compound; symmetry; case; method; remark; result
NbRuSn; F-43m, cubic; -; r2SCAN with the coupling to phonons; -; Sommerfeld coefficient γ in r2SCAN 27.38 mJ/(mol K²)
Tl2SnBr6; Fm-3m, cubic; -; HSE06; -; theoretical least direct gap 2.17 eV
LuIrSi3; I4mm; (100) surface; r2SCAN; -; work function 4.41 eV
Ca2N; R-3m; -; phonons alone in PBEsol, at 300 K; -; mean free path of electrons at 300 K 29.5 nm
Cu4AgSn; F-43m, cubic; -; r2SCAN; -; energy of formation 0.05 eV/atom
Zr2Al4C5; R-3m; -; r2SCAN+D4; -; bulk modulus 196 GPa
Cs2PbTe4; Pnma, orthorhombic; (100) surface plane; r2SCAN+rVV10; -; ionization energy 4.05 eV
GaSiSe; R-3m, rhombohedral; -; r2SCAN+rVV10; -; "density 4.22 g/cm³; energy above competing phases 4 meV/atom; cohesive energy 3.96 eV/atom"
NaRuO2; C2/m, monoclinic; (20-1) surface plane; r2SCAN; -; surface energy 1.15 J/m2
Zr2CN; Fd-3m; wavelength: 633, thickness: 10; PBEsol, for the best-conducting or the mean polarisation; above a zero of ε1 at 1.96 eV that is too damped to count; energy of the lowest plasmon for the best-conducting or the mean polarisation 15.90 eV
Dy4VMn3BeB15; Pm, monoclinic; double counting: fixed, bands: r2scan, kelvin: 300; r2SCAN+DMFT at 300 K with a fixed double counting, paramagnetic, with an assumed rate for phonons; -; paramagnet's resistivity at 300 K by DMFT 352 μΩ cm
ordered Hf0.5Ti0.5N; P63/mmc, hexagonal; (10-11) surface plane; r2SCAN; -; surface energy 2.17 J/m2
germania (GeO2); I41/amd, tetragonal; (112) surface plane; PBEsol; -; surface energy 1.07 J/m2
ScW2C3; Immm, orthorhombic; -; r2SCAN; -; "density 11.58 g/cm³; energy above competing phases 133 meV/atom; cohesive energy 7.38 eV/atom; states at Fermi level 0.35 per eV per atom"
CaLuHf2N4; R-3m, rhombohedral; wavelength: 1240, thickness: 10; r2SCAN, for the best-conducting or the mean polarisation; -; energy of the lowest plasmon for the best-conducting or the mean polarisation 1.81 eV
K6MgBr6Cl2; Fm-3m; -; DD-RSH-CAM with spin-orbit coupling; -; theoretical excess of the least direct gap over the band gap by DD-RSH-CAM 0.00 eV
NaAu4Ga2; P21/c; (10-1) surface; r2SCAN+rVV10; -; surface energy 0.94 J/m2
La2ScAlO6; P21/c, monoclinic; (11-2) surface plane; r2SCAN; -; surface energy 1.26 J/m2
SrYNiO4; I4mm, tetragonal; -; r2SCAN; -; "largest atomic moment 0.97 μB; magnetisation 0.00 T; size of the spin polarisation at Fermi level 0.00 %; lead of parallel spins over the best other order -4.5 meV per magnetic atom"
CoRu3; P-6m2; -; r2SCAN; -; "shear modulus 161 GPa; Young's modulus 408 GPa"
Ge3Te4; R-3m, rhombohedral; -; G0W0 from r2SCAN; -; "lifetime of electrons at 2 eV by G0W0 15.5 fs; inelastic mean free path of electrons at 2 eV by G0W0 7.3 nm; inelastic mean free path of electrons at 5 eV by G0W0 1.6 nm; lifetime of holes at 2 eV by G0W0 5.1 fs; inelastic mean free path of holes at 2 eV by G0W0 3.2 nm"
Fe2Al3Te2; P2/m, monoclinic; -; r2SCAN; -; theoretical band gap 0.00 eV
germanium arsenide (GeAs); P-3m1, trigonal; -; r2SCAN+D4; -; "shear modulus 23 GPa; Young's modulus 56 GPa"
NiCoO2; R-3m, rhombohedral; temperature: 300, grain: 20; r2SCAN+U; -; "share of the heat-carrying phonons' scattering that is by four-phonon collisions at 300 K by the Boltzmann equation in r2SCAN+U 7.0 %; free path beyond which half of the heat is carried at 300 K by the Boltzmann equation in r2SCAN+U 53.5 nm"